First-principles data

crystal	system	method	remark	Bader atomic charge q(Cu) in the electronic ground state [e]	net Bader charge of the core-ionized copper atom, core-hole charge included [e]
adsorbate-free Cu(100)	surface Cu atom (bonded to 8 Cu, and to Cl of the adsorbate; 0.1 Å above the adsorbate-free surface's top heavy atom; one of 3 alike) beside reacted SiHCl3 (split into Cl2HSi (on Cu) and Cl (on Cu)), surface coverage 0.99 nm⁻²	r2SCAN on r2SCAN+rVV10 geometries	other products may be lower	0.14	0.61